First-principles data

According to DFT (PBE), rhombohedral CrNaSSe (space group R3m) has a formation enthalpy of -0.87 eV per atom.
At the MACE-MPA-0 (machine-learned potential) level, orthorhombic CoFe₂Ni₂Pt₃ (space group Pmm2) shows a formation enthalpy of -0.18 eV per atom.
According to rev-vdW-DF2, hexagonal C₂SiTi (space group P6₃mc) has a formation enthalpy of -0.13 eV per atom.
At the DFT (PBEsol) level, cubic MgNi₂Sn (space group Fm3̄m) shows a formation enthalpy of -0.29 eV per atom.
At the DFT (PBE) level, Sn6C5Ge (space group P31m) shows a formation enthalpy of 0.74 eV per atom.
At the WC level, Na3AlCSe (space group Ima2) (remark: doubtful: it includes the strain energy of another functional's geometry) shows a formation enthalpy of -0.19 eV per atom.
According to DFT-LDA, hexagonal N₃Nb₂V (space group P6̄m2) has a formation enthalpy of -1.53 eV per atom.
According to r2SCAN meta-GGA, InBGaAl2P5 (space group R3m) has a formation enthalpy of -0.36 eV per atom.